With r2SCAN meta-GGA, we obtain for interstitial C in monoclinic HfO2 [P21/c] (net spin 1 μB at charge +1 and 0 μB at charge 0) (remark: such energies were too low in their lab check) a photon energy of vertical emission on electron capture at charge +1, if radiative of 0.27 eV and a vertical photoionization energy for electron emission from charge state 0 of 3.17 eV.

Calculations on silicon on the carbon site (Si_C) in 4H-SiC (C_k site, net magnetic moment 1 μB when the charge is +1 and 0 μB when it is 0) with DD-r²SCAN (remark: such values missed their lab check) yield a photon energy of vertical emission on electron capture at charge +1, if radiative of 2.70 eV, a vertical photoionization energy for electron emission from charge state 0 of 3.39 eV, a vertical emission energy for radiative capture of a hole by the defect in charge state 0 of 0.11 eV and an E_opt (vertical), hole photoionization to the valence band from charge +1 of 0.80 eV.

Calculations on Bi on Si's site in β-Si3N4 [P63/m] (net spin 1 μB at charge 0 and 0 μB at charge -1, in a metastable form at charge -1) with HISS (remark: one charge is never the lowest (negative U); such values missed their lab check) yield a photon energy of vertical emission on electron capture at charge 0, if radiative of 2.36 eV, a vertical photoionization energy for electron emission from charge state -1 of 4.26 eV, a vertical emission energy for radiative capture of a hole by the defect in charge state -1 of 2.37 eV and an E_opt (vertical), hole photoionization to the valence band from charge 0 of 4.26 eV.